First-principles data

r2SCAN predicts that OsAl₂ (001) (space group #139) (8.3 Å film) has an average nearest-neighbour interatomic distance of 2.594 Å, a separation of the film's two opposite outermost atomic planes of 6.762 Å and a minimum interatomic distance of 2.590 Å.
r2SCAN gives a neutral gold antisite on the tin site in AuSnBi (space group #216) (24-atom cell) a mean outward NN displacement Δr around the defect of 0.071 Å and a max. displacement of host atoms of 0.120 Å.